the aqueous equilibrium C2H10N2²⁺ ⇌ C2H9N2⁺ + H⁺, ligand, in any protonation state: ethylenediamine
functional: ωB97M-V/C-PCM//B3LYP-D4 with no outer waters and a literature proton hydration energy
remark: the same calculation in ωB97M-V/SMD missed its lab check
pKa at 25 °C: 0.1

amorphous In-Ga oxide (In:Ga = 1:2), In atom (neighbours O at 2.07, 2.10, 2.11, 2.20 and 2.30 Å; nearest metal Ga at 3.10 Å; 2.27 Å from the defect) at an O vacancy (charge +1; the missing O was bonded to 1 In and 2 Ga; nearest metals Ga at 1.8 Å, Ga at 2.0 Å, In at 2.3 Å, In at 3.3 Å and Ga at 3.5 Å)
functional: LAK on r2SCAN geometries
remark: a learned potential made the glass; it may ionize in a larger cell; this form is never the stable one in HSE06
net s spin on the atom (in its PAW sphere): 0.006 electrons
net p spin on the atom (in its PAW sphere): 0.003 electrons
net d spin on the atom (in its PAW sphere): 0.003 electrons

gas-phase reaction NHI2 → NI2 + H
functional: ωB97M(2)//PBE0-D3(BJ)
remark: not checked against measurements
bond dissociation enthalpy at 298 K: 360.4 kJ/mol

amorphous indium gallium zinc oxide with an atomic ratio of In:Ga:Zn = 2:1:1, O atom (bonded to 1 In and 2 Ga; 3.93 Å from the defect) at an O vacancy holding one H (charge +1; as H on metal; the missing O was bonded to 3 In and 1 Zn; nearest metals In at 1.9 Å, In at 2.2 Å, In at 2.3 Å, Ga at 3.5 Å and Zn at 3.5 Å)
functional: r²SCAN
remark: not checked against measurements; a learned potential made the glass; includes a lasting rearrangement of the glass; without the cell's charged background, about 0.2 eV higher per unit of positive charge; with the core hole its sign may differ
initial-state O 1s binding-energy shift (relative to its element's mean in the defect-free film): 0.10 eV
initial-state O 1s binding-energy shift (relative to the same atom without the defect): -0.09 eV